{"compound": "sodium at the Σ3 (111)[1-10] symmetric tilt grain boundary in fcc copper", "system": "A = 0.66 nm² per solute", "method": "RPBE", "remark": "only its sign in r2SCAN was checked against measurements", "Rice-Wang embrittlement energy per solute atom, signed negative for embrittlers and positive for cohesion enhancers, solute not redistributed after cleavage [eV]": -1.68}
{"compound": "H_i in the interfacial region of HfSiO4 on Si(001)", "system": "0.2 Å into the amorphous HfSiO4 from interface 1, the upper (001) face of Si against HfSiO4, bonded to 1 Si at charge +1, bonded to 1 Si at charge -1, Fermi level at the VBM of Si, against H2 molecules", "method": "HSE06 hybrid DFT", "remark": "one site in one model; its depth differs with its charge; not checked against measurements", "defect formation energy in charge state -1 [eV]": 1.59}
{"compound": "Ti adatom on W(100)", "method": "GGA-PBEsol", "remark": "the same calculation in r2SCAN+rVV10 missed its lab check on metal adatoms", "ΔE_ads from the free atom (negative = exothermic) [eV]": -6.568}
{"compound": "V_O near the interface of amorphous SiO2 deposited on monolayer MoS2", "system": "a-SiO2 side, 4.0 Å from interface 2, site with 2 Si nearest neighbors", "method": "HSE06+D3(BJ)", "remark": "one site in one model; one charge is only metastable; this method missed its lab check; includes rebonding", "ΔQ between the relaxed geometries of charge states +2 and 0 [amu^½ Å]": 17.1}
{"compound": "reaction SiH* → H* + Si* on Si-terminated Mo3Si(110) precovered with 14.8 Si per nm²", "system": "surface cell area 1.35 nm²", "method": "harmonic transition-state theory on r2SCAN+rVV10//rev-vdW-DF2", "remark": "the same calculation in rev-vdW-DF2 missed its lab check on clean surfaces' barriers; an adsorbed state may be short-lived; the layer has a lower arrangement that the search missed", "base-10 logarithm of the forward reaction rate constant in s⁻¹ at 200 °C": 4.8, "base-10 logarithm of the forward reaction rate constant in s⁻¹ at 300 °C": 6.3, "base-10 logarithm of the forward reaction rate constant in s⁻¹ at 400 °C": 7.4}
{"compound": "a CuInP2S6-type monolayer of CuGaP2Se6 in its polar form", "system": "the polar form is taken with its dipole pointing up, doped by two symmetric gates, carriers at 300 K, atoms held fixed, steps are vacuum above minus below, each extrapolated to the plane midway between the outermost atoms", "method": "PBEsol with spin-orbit coupling", "remark": "not checked against measurements", "potential step at a hole density of 10×10¹³ cm⁻² [mV]": 334.5, "potential step at a hole density of 3×10¹³ cm⁻² [mV]": 343.5, "potential step at a hole density of 1×10¹³ cm⁻² [mV]": 338.2, "ΔV (undoped) [mV]": 330.4, "potential step at an electron density of 1×10¹³ cm⁻² [mV]": 321.7, "potential step at an electron density of 3×10¹³ cm⁻² [mV]": 308.1}
{"compound": "Mo atom dissolved interstitially in amorphous Zn2SiO4", "system": "charge state +3, averaged over cells", "method": "HSE06 on r2SCAN geometries", "remark": "not checked against measurements; a learned potential made the glass", "diffusion barrier for 10 Å of travel starting at the global-minimum site [eV]": 3.34}
{"compound": "initially bare hexagonal La2O3(0001), after replacing 5.8 O per nm² by 2 F each", "system": "reaction O(surface) + F2(g) → 2 F(surface) + 1/2 O2(g), 1.20 nm² cell", "method": "rev-vdW-DF2//r2SCAN+rVV10", "remark": "not checked against measurements; a rebuilt layer, which a real surface needn't reach; the slab may be too thin", "mean energy change of the reaction on going from zero to this coverage [eV]": -6.11}
{"compound": "IGZO", "space_group": "P2/m, monoclinic", "system": "Li at the Zn position adjacent to Li at the Zn position, ordered cation arrangement, net magnetization 1 μB (q = +1), 0 μB (q = 0)", "method": "HISS", "remark": "such values missed their lab check", "photon energy of vertical emission on electron capture at charge +1, if radiative [eV]": 1.59, "E_abs for hole photoemission to the valence band from q = +1 (vertical) [eV]": 2.46}
{"compound": "CH3CH(CH3)NCHCH3(ads) → CH3CH(CH3)NCCH3(ads) + H(ads) on Al-terminated Ni2Al3(10-11)", "method": "harmonic transition-state theory on r2SCAN+rVV10//rev-vdW-DF2", "remark": "the same calculation in rev-vdW-DF2 missed its lab check on barriers", "base-10 logarithm of the forward reaction rate constant in s⁻¹ at 200 °C": 9.2, "base-10 logarithm of the forward reaction rate constant in s⁻¹ at 300 °C": 10.0, "base-10 logarithm of the forward reaction rate constant in s⁻¹ at 400 °C": 10.5, "base-10 logarithm of the per-site reverse rate constant in s⁻¹ at 300 °C and unit coverages": 8.6, "log10 of the reactive sticking coefficient at 300 °C": 0.0}
{"compound": "silicon (100) surface, initially bare with p(2×2) buckled dimers, with 8.5 × 10¹⁴ I atoms/cm² adsorbed", "system": "reaction I(g) → I(surface), 1.18 nm² surface cell", "method": "r2SCAN+rVV10", "remark": "this method missed its lab check on metals; a rebuilt layer, which a real surface needn't reach", "mean energy change of the reaction on going from zero to this coverage [eV]": -2.51}
{"compound": "clean rutile GeO2(110)", "system": "ordered monolayer of the phosphonic acid C18H39O3P (R-PO(OH)2 → RPO3H* + H*, R = octadecyl, H* on a surface anion), areal density 4.2 nm⁻², 3-molecule supercell", "method": "rev-vdW-DF2", "remark": "this kind of calculation missed its lab check; sensitive to the slab's thickness; such changes were mostly too negative; not every molecule is bonded to the surface; protons moved, so the layer isn't quite the equation's product", "WF shift vs. uncoated substrate (flat-band vacuum-level step) [eV]": -2.70}